Simulation summary

AlN:Ca,Ti (8.33 and 8.33 cat%, respectively), layered hexagonal structure with the layers fixed flat, film constrained in plane to the (0001) net of the wurtzite phase, equibiaxial strain +1%, alloy modeled by one Al40Ca4Ti4N48 SQS; r2SCAN+rVV10; volume per cation site 19.75 Å^3; c/a ratio 1.377; σ∥ (mean in-plane stress, tensile positive) -23.3 GPa
indium and lutetium co-doped AlN, rocksalt phase, at 4.17% and 4.17% of the cation sites, respectively, cell and ions relaxed to zero stress, single Al44In2Lu2N48 SQS cell; r2SCAN+rVV10; volume per cation site 17.31 Å^3
Sc+Mo co-substituted HfO2 with the tetragonal P42/nmc structure (cation-site fractions: 6.25% Sc, 3.12% Mo), cell and ions relaxed to zero stress, single Hf29Sc2MoO64 SQS cell; r2SCAN+rVV10; volume per cation site 32.94 Å^3
polar orthorhombic (Pca21) Hf0.5Zr0.5O2 with Sc on 9.38% of the cation sites and P on 9.38% of the cation sites, stress-free, one quasi-random Hf13Zr13Sc3P3O64 cell, uniform polarization reversal with oxygen crossing the cation planes, through Pbcm; r2SCAN+rVV10; volume per cation site (TS) 33.23 Å^3; calculated band-gap energy (at the transition state) 4.0 eV